gas-phase reaction W((CH3)3CN)2(N(CH3)2)2 → WH((CH3)3CN)2(N(CH3)2) + CH3NCH2 by r2SCAN-D4//PBE0-D3(BJ) (remark: the same calculation in ωB97M-V missed its lab check on main-group barriers) -> activation enthalpy at 298 K (one step) 200.7 kJ/mol
gas-phase reaction TiCp(OMe)3 + NH3 → TiCp(NH2)(OMe)2 + MeOH by PBE0-D3(BJ) (remark: not checked against measurements; the barrier from the reactants' complex may be much higher) -> activation enthalpy at 298 K (one step, from separated reactants) 62.3 kJ/mol, activation entropy at 298 K and 1 bar (one step, from separated reactants) -176 J/(mol K)
gas-phase reaction Hf(CH3)2Cp2 + SiH(NH2)3 → HfH(CH3)Cp2 + Si(CH3)(NH2)3, second reactant: a molecular model of a hydride on nitride; surface modeled: silicon nitride by r2SCAN-D4//ωB97X-D3(BJ) (remark: not checked against measurements) -> activation enthalpy at 298 K (from separated reactants, singlet path) 67.8 kJ/mol
the gas-phase reaction AlH2(CH3) → Al(CH3) + H2 by ωB97M(2)//PBE0-D3(BJ) (remark: the same calculation in ωB97M-V missed its lab check on main-group barriers) -> activation enthalpy at 298 K (one step) 295.4 kJ/mol
gas-phase reaction InH2(tBu) → InH + isobutane by PBE0-D3(BJ)//ωB97M-V (remark: not checked against measurements) -> activation enthalpy at 298 K (one step) 179.0 kJ/mol
gas-phase reaction GeEt4 + NH3 → GeEt3(NH2) + C2H6 by CCSD(T)//PBE0-D3(BJ) (remark: not checked against measurements; the barrier from the reactants' complex may be much higher) -> activation enthalpy at 298 K (one step, from separated reactants) 238.7 kJ/mol
the gas-phase reaction Ir(hfac)(cod) + H2 → IrH(cod) + Hhfac, cod: 1,5-cyclooctadiene, hfac: hexafluoroacetylacetonato by ωB97M(2)//PBE0-D3(BJ) (remark: not checked against measurements; the saddle lies below the separated products; oxidative addition wasn't searched) -> activation enthalpy at 298 K (one step, from separated reactants) 108.6 kJ/mol
gas-phase reaction SiH2Cl2 + NH3 → SiHCl2(NH2) + H2 by PBE0-D3(BJ) (remark: not checked against measurements; the barrier from the reactants' complex may be much higher) -> activation enthalpy at 298 K (one step, from separated reactants) 129.1 kJ/mol, activation entropy at 298 K and 1 bar (one step, from separated reactants) -143 J/(mol K)
the gas-phase reaction TaF5 + SiH4 → TaHF4 + SiH3F by PBE0-D3(BJ) (remark: not checked against measurements) -> activation enthalpy at 298 K (one step, from separated reactants) 70.3 kJ/mol, activation entropy at 298 K and 1 bar (one step, from separated reactants) -134 J/(mol K)
gas-phase oxidative addition Rh(MeCp) + NH3 → RhH(MeCp)(NH2) by PW6B95-D3(BJ)//ωB97X-D3(BJ) (remark: the same calculation in ωB97M-V missed its lab check on activation energies) -> activation enthalpy at 298 K (from separated reactants, singlet path) 21.9 kJ/mol
the gas-phase reaction MoO2(acac)2 + NH3 → MoO2(NH2)(acac) + Hacac, acac: acetylacetonato by ωB97M-V (remark: not checked against measurements; the saddle lies below the separated products; the barrier from the reactants' complex may be much higher) -> activation enthalpy at 298 K (one step, from separated reactants) 22.5 kJ/mol, Gibbs energy of activation at 298 K and 1 bar (one step, from separated reactants) 72 kJ/mol, Gibbs energy of activation at 500 K and 1 bar (one step, from separated reactants) 105 kJ/mol, Gibbs energy of activation at 700 K and 1 bar (one step, from separated reactants) 138 kJ/mol, activation entropy at 298 K and 1 bar (one step, from separated reactants) -165 J/(mol K)
gas-phase reaction Nb(N(CH3)2)5 → Nb(CH3NCH2)(N(CH3)2)3 + HN(CH3)2 by PBE0-D3(BJ) (remark: the same calculation in ωB97M-V missed its lab check on main-group barriers) -> activation enthalpy at 298 K (one step) 116.6 kJ/mol, activation entropy at 298 K and 1 bar (one step) 7 J/(mol K)
formation of RhH(NH₂)Cl(CO) from RhCl(CO) and NH₃ by gas-phase oxidative addition by CCSD(T)//ωB97X-D3(BJ) (remark: the same calculation in ωB97M-V missed its lab check on activation energies; its basis overbinds saddles with such heavy atoms, so the barrier is probably too low) -> activation enthalpy at 298 K (from separated reactants, triplet path) 113.9 kJ/mol
the gas-phase reaction Sc(Me-amd)3 → Sc(CH3NC(CH3)NCH2)(Me-amd) + HMe-amd, HMe-amd: N,N'-dimethylacetamidine, Me-amd: N,N'-dimethylacetamidinate by r2SCAN+rVV10//PBE0-D3(BJ) (remark: the same calculation in ωB97M-V missed its lab check on main-group barriers; the saddle lies below the separated products; a bond opens before this saddle, over an unknown barrier) -> activation enthalpy at 298 K (one step) 177.6 kJ/mol
the gas-phase reaction RuCp2 + Si(OH)(NH2)3 → Ru(OSi(NH2)3)Cp + CpH, second reactant: a molecular model of a silanol on nitride; surface modeled: silicon nitride by r2SCAN-D4//ωB97X-D3(BJ) (remark: not checked against measurements; the saddle lies below the separated products; another of the model's groups binds in the highest saddle, which may lie too low; part of the path wasn't followed, so the barrier may be higher) -> activation enthalpy at 298 K (from separated reactants, singlet path) 144.9 kJ/mol
the gas-phase reaction WO2Cl2 + H2 → WO2HCl + HCl by r2SCAN-D4//PBE0-D3(BJ) (remark: not checked against measurements) -> activation enthalpy at 298 K (one step, from separated reactants) 141.5 kJ/mol
the gas-phase reaction Nb(NEtMe)5 + NH3 → Nb(NH2)(NEtMe)4 + HNEtMe by PBE0-D3(BJ) (remark: not checked against measurements; the barrier from the reactants' complex may be much higher) -> activation enthalpy at 298 K (one step, from separated reactants) 29.3 kJ/mol, activation entropy at 298 K and 1 bar (one step, from separated reactants) -168 J/(mol K)
gas-phase reaction MoMe6 + H2O → MoMe5(OH) + CH4 by ωB97M(2)//PBE0-D3(BJ) (remark: not checked against measurements; the barrier from the reactants' complex may be much higher) -> activation enthalpy at 298 K (one step, from separated reactants) 50.9 kJ/mol
the gas-phase reaction P(NEtMe)3 + H2O → P(NEtMe)2(OH) + HNEtMe by CCSD(T)//PBE0-D3(BJ) (remark: not checked against measurements; the barrier from the reactants' complex may be much higher) -> activation enthalpy at 298 K (one step, from separated reactants) 129.6 kJ/mol
gas-phase reaction Si(OH)(OtBu)3 + NH3 → Si(NH2)(OH)(OtBu)2 + tBuOH by PBE0-D3(BJ) (remark: not checked against measurements; the barrier from the reactants' complex may be much higher) -> activation enthalpy at 298 K (one step, from separated reactants) 118.0 kJ/mol, activation entropy at 298 K and 1 bar (one step, from separated reactants) -168 J/(mol K)
gas-phase reaction WCl5 + HOSiH2OSiH2OH → W(OSiH2OSiH2OH)Cl4 + HCl, second reactant: a molecular model of a pair of neighbouring silanols; surface modeled: silica by PBE0-D3(BJ)//ωB97X-D3(BJ) (remark: not checked against measurements; a proton relay through the neighboring OH wasn't searched, and can be far lower; strong spin-orbit coupling is left out) -> activation enthalpy at 298 K (from separated reactants, doublet path) -23.7 kJ/mol
gas-phase reaction SiMe3(NHSiMe3) + H2O → SiMe2(NHSiMe3)(OH) + CH4 by CCSD(T)//PBE0-D3(BJ) (remark: not checked against measurements; the barrier from the reactants' complex may be much higher) -> activation enthalpy at 298 K (one step, from separated reactants) 187.0 kJ/mol
gas-phase formation of SiH₃SiF₃ and SiH₃F from SiF₄ and Si₂H₆ by silylation by CCSD(T)//ωB97X-D3(BJ) (remark: not checked against measurements) -> activation enthalpy at 298 K (from separated reactants, singlet path) 257.6 kJ/mol
gas-phase reaction GaH2(iPr) → GaH3 + propene by PBE0-D3(BJ) (remark: the same calculation in ωB97M-V missed its lab check) -> activation enthalpy at 298 K (one step) 126.3 kJ/mol, activation entropy at 298 K and 1 bar (one step) -14 J/(mol K)